1. Ba2PtBi2 (C2/m): r2SCAN+rVV10 imaginary dielectric function ε_2 (interband only) at 0.5 eV 34, imaginary dielectric function ε_2 (interband only) at 0.75 eV 25, imaginary dielectric function ε_2 (interband only) at 1 eV 14, imaginary dielectric function ε_2 (interband only) at 1.25 eV 9.0, imaginary dielectric function ε_2 (interband only) at 1.5 eV 8.0, imaginary dielectric function ε_2 (interband only) at 2 eV 9.8
2. AuGeTe2 (Pmm2): r2SCAN+rVV10 theoretical band-gap energy 0.00 eV
3. CaLiN3Np (P2_1/m): r²SCAN nearest-neighbour bond length d(Np–N) 1.98 Å, nearest-neighbour bond length d(Li–N) 2.00 Å, nearest-neighbour bond length d(Ca–N) 2.36 Å
4. ErMn6Ge6 (P6/mmm): r²SCAN C11 268 GPa, C12 64.5 GPa, C13 58.8 GPa, C33 319 GPa, C44 83.8 GPa
5. BaAu4Al8Ge (P4mm): r²SCAN rigidity modulus 47.3 GPa, modulus of elasticity 121 GPa, Poisson coefficient 0.28, volumetric mass density 7.36 g/cc, hydrostatic bulk modulus 90.4 GPa, universal anisotropy 0.34
6. As2Au2K3Rb (Pm): r2SCAN+rVV10 nearest-neighbour bond length d(Au–As) 2.50 Å, nearest-neighbour bond length d(K–As) 3.33 Å, nearest-neighbour bond length d(Rb–K) 3.42 Å
7. Pb10O4(BO3)3I3 (Cc): r2SCAN + spin-orbit coupling energy separation of the spin-split valence bands 15 meV, spin splitting of the conduction band 9 meV, SOC-induced spin-splitting parameter α (conduction band) 0.20 eV Å
8. C2HfNb (R-3m): r²SCAN interband ε_2 averaged over 800–2500 nm 15
9. C15H19IN2O2S (P-1): r2SCAN+rVV10 nearest-neighbour bond length d(H–N) 1.03 Å, nearest-neighbour bond length d(C–H) 1.08 Å, nearest-neighbour bond length d(C–N) 1.35 Å, NN C–C separation 1.38 Å, nearest-neighbour bond length d(O–S) 1.43 Å, nearest-neighbour bond length d(H–I) 2.57 Å
10. CaY8 (I4/mmm): r²SCAN average Bader charge of Ca 1.12 e, average Bader charge of Y -0.05 e
11. CaCl6NaU (P-31c): r2SCAN+U shifted to the HSE06 gap direct absorption edge (α = 1 μm⁻¹) 3.17 eV, theoretical absorption onset relative to the band gap 0.01 eV, direct absorption edge (α = 10 μm⁻¹) 3.59 eV, direct contribution to the absorption coefficient at 589 nm 0.00 per μm, ideal solar cell efficiency for a 0.5 μm thick absorber with direct absorption only 2.8 %
12. Ge2K3LaO7 (P6_3/mmc): r²SCAN principal EFG component V_zz at the La site -6.73 ×10²¹ V/m², La quadrupolar asymmetry parameter η_Q 0.00, La quadrupolar coupling magnitude 33.5 MHz, frequency of the uppermost La NQR line 7.19 MHz, principal EFG component V_zz at the Ge site 6.92 ×10²¹ V/m², Ge quadrupolar asymmetry parameter η_Q 0.00
13. La2AgZn4Ge3 (P-4m2): r²SCAN La 5d orbital occupancy per atom 2.4, occupied La 5d band center relative to the Fermi level -2.71 eV, La 4f orbital occupancy per atom 0.2, occupied La 4f band center relative to the Fermi level -1.89 eV, Ag 4d orbital occupancy per atom 9.8, occupied Ag 4d band center relative to the Fermi level -5.30 eV
14. CoCrTi2 (P4/mmm): r²SCAN imaginary dielectric function ε_2 (interband only) at 0.5 eV 36, imaginary dielectric function ε_2 (interband only) at 0.75 eV 30, imaginary dielectric function ε_2 (interband only) at 1 eV 23, imaginary dielectric function ε_2 (interband only) at 1.25 eV 25, imaginary dielectric function ε_2 (interband only) at 1.5 eV 26, imaginary dielectric function ε_2 (interband only) at 2 eV 23
15. Rb2AcNpSe4 (P2/m): r2SCAN+rVV10 Rb 4p orbital occupancy per atom 6.0, centroid of the occupied Rb 4p PDOS (E_VBM = 0) -11.62 eV, Ac 6d orbital occupancy per atom 1.8, Ac 5f orbital occupancy per atom 0.4, centroid of the occupied Ac 5f PDOS (E_VBM = 0) -2.40 eV, Np 6d orbital occupancy per atom 1.8
16. CrS3V (R-3): r²SCAN principal EFG component V_zz at the Cr site 0.48 ×10²¹ V/m², Cr quadrupolar asymmetry parameter η_Q 0.62, Cr quadrupolar coupling magnitude 1.73 MHz, frequency of the uppermost Cr NQR line 0.918 MHz, principal EFG component V_zz at the V site 3.91 ×10²¹ V/m², V quadrupolar asymmetry parameter η_Q 0.99
17. Ba3In2Sr3Zn (P-62m): r²SCAN average Bader charge of Ba 0.86 e, average Bader charge of Sr 1.18 e, average Bader charge of Zn -1.87 e, average Bader charge of In -2.13 e
18. BaGa2InRu (P4/mmm): r²SCAN volume 24.3 Å^3/atom
19. AcCsF4 (P4/mmm): r²SCAN ΔH_f -4.00 eV/atom
20. BiHfO6Ta (P-31c): r²SCAN electron effective mass in the ab plane 1.0 m_e, electron effective mass along the c axis 0.59 m_e
21. KLaLiTe4 (P4/nmm): r2SCAN+rVV10 Fermi-level density of states 0.29 per eV per atom
22. F7PPb (P-1): r2SCAN+rVV10 nearest-neighbour bond length d(P–F) 1.60 Å, nearest-neighbour bond length d(Pb–F) 2.30 Å
23. C13H11NO3S (P-1): r2SCAN+rVV10 average Bader charge of C 0.06 e, average Bader charge of H 0.07 e, average Bader charge of O -0.72 e, average Bader charge of N 0.31 e, average Bader charge of S 0.26 e
24. Cr2O8TmY (F222): HSE06 (remark: 4f levels left out) theoretical minimum direct band gap 2.32 eV